* KLuSe2 (P-3m1), -2% biaxial strain in the (10-10) plane: RS-DDH calculated smallest direct gap 3.854 eV
* TiTaWAl (P4mm, tetragonal): DFT (PBEsol) calculated band gap 0.00 eV
* MoPt2-type VPt2: HSEsol calculated band gap 0.00 eV
* Ta3W4Mo (Pmm2, orthorhombic): PET-OMAD-S (machine-learned potential) (remark: without LO-TO splitting) highest zone-center phonon frequency 250 cm-1
* KBaSF (P4/nmm): DFT (PBEsol) mean electron effective mass 0.88 m_e
* SrFe2Sb2 (P-3m1, trigonal): DFT (PBEsol) volume 23.1 Å³/atom
* CaMnF6 (R-3), -3% uniaxial strain along [0001]: DFT (PBEsol) lowest optical phonon at the zone centre (negative if imaginary) 70.78 cm⁻¹
* Na2ThBr5Cl (Cm, monoclinic): r2SCAN+D3(BJ)-ATM calculated band gap 4.51 eV
* TaVIr10 (C2/m, monoclinic): LAK (remark: doubtful: it includes the strain energy of another functional's geometry) energy of mixing from VIr5 and TaIr5 in the Cmmm structure 7.481 meV/atom
* Hf2Ti2P (P-3m1, trigonal): MACE-MPA-0 (machine-learned potential) (remark: without LO-TO splitting) highest zone-center phonon frequency 363 cm-1
* Fe4Al3 (I4/mmm, tetragonal): PBEsol+SOC density of states within about 0.2 eV of the Fermi level 0.612 states/eV per atom, largest spin moment on one atom 2.287 μB, largest orbital moment on one atom, in size 0.054 μB
* Ta2CrMn2Co (C2/m): AM05 density of states within about 0.2 eV of the Fermi level 1.329 states/eV per atom